Simulation summary

compound  space group  case  functional  result
tetragonal AlZr2  I4/mcm, no. 140  +1.5% uniaxial strain along [100]  r2SCAN  density of states within about 0.2 eV of the Fermi energy 1.059 states/eV per atom; strain energy Es 1.207 meV/atom; uniaxial normal stress (compression negative) 1.294 GPa
tetragonal InBa5  P4/mmm, no. 123  +2.4% biaxial strain in the (100) plane  AM05  density of states within about 0.2 eV of the Fermi energy 1.485 states/eV per atom
tetragonal Nb3HfP2  I4mm, no. 107  -  r2SCAN  density of states within about 0.2 eV of the Fermi energy 0.553 states/eV per atom; Drude ħω_p (rms average over x, y and z) 4.507 eV; unscreened plasma energy in the basal plane 4.440 eV; free-carrier plasma energy in the c direction 4.637 eV; directionally averaged resistivity–mean free path product 11.36 10⁻¹⁶ Ω m²; (ρλ)_ab 11.98 10⁻¹⁶ Ω m²
TaNbVSi6  P2  -  HSE06  density of states within about 0.2 eV of the Fermi energy 0.310 states/eV per atom
monoclinic Ni2Y2CSi2  C2/m, no. 12  at 1.5 GPa  HSE06  density of states within about 0.2 eV of the Fermi energy 0.393 states/eV per atom
cubic In2RhPd  Fm-3m, no. 225  -  r2SCAN  density of states within about 0.2 eV of the Fermi energy 0.500 states/eV per atom; mean carrier speed at the Fermi energy 7.029 10⁵ m/s; Drude ħω_p (rms average over x, y and z) 6.691 eV; directionally averaged resistivity–mean free path product 8.902 10⁻¹⁶ Ω m²
tetragonal CoLi2Sr2O2S2  I4/mmm, no. 139  -  r2SCAN+SOC  density of states within about 0.2 eV of the Fermi energy 0.310 states/eV per atom; maximum site-projected spin moment 2.043 μB; largest absolute orbital contribution to an atom's magnetic moment 0.092 μB
tetragonal SiAs  I4mm, no. 107  -  GAM  density of states within about 0.2 eV of the Fermi energy 0.207 states/eV per atom; mean carrier speed at the Fermi energy 14.60 10⁵ m/s; Drude ħω_p (rms average over x, y and z) 7.832 eV; unscreened plasma energy in the basal plane 9.385 eV; free-carrier plasma energy in the c direction 2.805 eV; directionally averaged resistivity–mean free path product 11.64 10⁻¹⁶ Ω m²
hexagonal Au2ZrMg  P63/mmc, no. 194  -  HSE06  density of states within about 0.2 eV of the Fermi energy 0.341 states/eV per atom
orthorhombic ZnPtZr4  Cmmm, no. 65  -  r2SCAN+SOC  density of states within about 0.2 eV of the Fermi energy 0.692 states/eV per atom
hexagonal Al2Ni  P-62m, no. 189  -  LDA  density of states within about 0.2 eV of the Fermi energy 0.363 states/eV per atom
Hf3Cu  P4/mmm  on the lattice of Hf3Pd  PBEsol  density of states within about 0.2 eV of the Fermi energy 0.995 states/eV per atom; mean carrier speed at the Fermi energy 2.905 10⁵ m/s; Drude ħω_p (rms average over x, y and z) 3.814 eV; unscreened plasma energy in the basal plane 4.140 eV; free-carrier plasma energy in the c direction 3.062 eV; directionally averaged resistivity–mean free path product 11.88 10⁻¹⁶ Ω m²
tetragonal Al2AgAu  P4/mmm, no. 123  -  HSE06  density of states within about 0.2 eV of the Fermi energy 0.238 states/eV per atom
tetragonal PdTi2Zr  P4/mmm, no. 123  -  PBEsol+SOC  density of states within about 0.2 eV of the Fermi energy 1.007 states/eV per atom; mean carrier speed at the Fermi energy 2.696 10⁵ m/s
CaB2C2  Pnnm  -  LDA  density of states within about 0.2 eV of the Fermi energy 0.072 states/eV per atom
cubic Al4YSr  F-43m, no. 216  +0.5% biaxial strain in the (110) plane  r2SCAN  density of states within about 0.2 eV of the Fermi energy 0.542 states/eV per atom; strain energy Es 0.499 meV/atom; avg. in-plane stress (+ = tension) 0.717 GPa